We ran DFT-r2SCAN on GdScTa2B6 (Pmc21) and found that its density is 9.16 g/cm³, its cohesive energy is 6.82 eV/atom and its states at Fermi level is 0.24 per eV per atom.